{"formula": "AsGa₃PSb(112̄0)", "sg": "P3m1", "case": "6.1 Å thick film", "xc": "DFT (PBEsol)", "ionization potential [eV]": 5.00}
{"formula": "strontium nitride chloride", "sg": "R3̄m", "case": "C-for-N substitution, 1-in-7 doping, with +1% equibiaxial strain parallel to (0001)", "xc": "WC", "net spin moment of the cell [μB]": 1, "largest spin moment on one atom [μB]": 0.585}
{"formula": "AsCd₂PSr", "sg": "P4mm", "case": "Ga-for-Cd substitution, site fraction 1/12", "xc": "DFT (r2SCAN)", "lattice constant a [Å]": 4.437, "lattice constant c [Å]": 7.064, "mean distance from the doped site to its 8 nearest neighbours [Å]": 2.894, "change in volume per atom [%]": -0.603}
{"formula": "CaCo2P2", "sg": "I4/mmm", "case": "(100) surface, 5.7 Å film", "xc": "SevenNet-l3i5 (machine-learned potential)", "surface energy [J/m2]": 1.23}
{"formula": "strontium zinc tungstate(010)", "sg": "P2₁/c", "case": "5.6 Å thick film", "xc": "DFT (PBEsol)", "surface energy [J/m2]": 0.95}
{"formula": "rutile ruthenium oxide", "case": "Cl-for-O substitution, 12.5% Cl doping", "xc": "DFT (PBEsol)", "remark": "doubtful: the average over energy may be far from the value at the Fermi level itself, and can even change the other way", "density of states within about 0.4 eV of the Fermi level [states/eV per atom]": 0.616}
{"formula": "corundum-type In2O3", "sg": "R-3c", "case": "neutral In vacancy, 30-atom cell", "xc": "DFT (PBEsol)", "theoretical widest gap near the Fermi level [eV]": 0.777, "theoretical gap between filled and empty levels [eV]": 0.000, "observed": "undoped In2O3 (corundum type, R-3c): band gap = 3.0 eV (approximate)"}
{"formula": "B2 CoGa(110)", "case": "4.1 Å thick film", "xc": "DFT (PBE)", "surface energy [J/m2]": 1.58}